crystal; symmetry; case; method; result
MgBi2Lu6NaTe6; #156; -; r2SCAN; net moment 0.00 μB per atom
ULi3O3N; #71; -; r2SCAN; net moment 0.00 μB per atom
LaNb3O6; P6322; temperature: 300; Boltzmann equation in PET-MAD, on a structure that the potential relaxed and DFT didn't; "mean lattice thermal conductivity at 300 K by the Boltzmann equation in a learned potential 14.55 W/(m K); lattice thermal conductivity in its best direction at 300 K by the Boltzmann equation in a learned potential 18.67 W/(m K); lattice thermal conductivity in its worst direction at 300 K by the Boltzmann equation in a learned potential 6.30 W/(m K); ratio of the best direction's lattice thermal conductivity to the worst's at 300 K by the Boltzmann equation in a learned potential 2.96; mean lattice thermal conductivity with one isotope of each element at 300 K by the Boltzmann equation in a learned potential 14.65 W/(m K); mean width of the phonons, as a share of their frequency, at 300 K by the Boltzmann equation in a learned potential 0.70 %"
Nb3TiO6; #148; -; r2SCAN+U; net moment 0.00 μB per atom
AgTl2BrCl2; #65; -; r2SCAN; energy of formation -0.92 eV per atom
Ag9Ti4C3(001) surface; #10; -; PBEsol; surface energy 0.96 J/m²
Pt10Bi7O24; #1; -; r2SCAN; energy of formation -0.87 eV per atom
rock-salt PbPo; -; -; r2SCAN with spin-orbit coupling; inversion energy by r2SCAN (negative if inverted) -0.46 eV
W3V2Si3C; #193; -; r2SCAN; "density 10.90 g/cm³; energy above competing phases 89 meV/atom; cohesive energy 6.41 eV/atom; states at Fermi level 0.43 per eV per atom"
LuGeSe3; P-31m; -; r2SCAN; electronic permittivity by r2SCAN 6.86
Ni3Si; Pm-3m; (211) surface, no spin; r2SCAN; surface energy 2.45 J/m²
Ta5TmB12; #47; -; linear response in r2SCAN; electron-phonon coupling λ 0.73